With HSE06 hybrid DFT, we obtain for Ti on Zr's site next to interstitial O in monoclinic ZrO2 (P21/c) (charge -1, spin 1/2, about C1 symmetry, nucleus: Zr with 7 O at 2.06 to 2.28 Å, 3.2 Å from the atom with the most spin) (remark: this charge is never the stable one; the isotropic part is numerically unsure by about 3 MHz; the isotropic part lacks core polarization) an isotropic ⁹¹Zr hyperfine coupling a of 6.54 MHz.